Computed values

Task: estimate the RPBE on rescaled r²SCAN geometries result for brittle cleavage along a (111) sheet of V solutes occupying Al lattice sites in aluminum (Fm-3m, No. 225) (vanadium sheet concentration 3.63/nm², equivalent to 1 in every 4 primitive planar cells, neutral supercell, split at an interlayer distance of 2.30 Å) (remark: not checked against measurements).
Answer: change in work of separation per V solute atom vs. the undoped crystal, without surface relaxation 0.46 eV, peak cohesive stress in unrelaxed cleavage, approximated by the stress at r2SCAN's peak-stress opening 12.8 GPa and relative change in cohesive strength vs. the pure crystal (estimated at the r2SCAN peak-stress separation) 18.2 %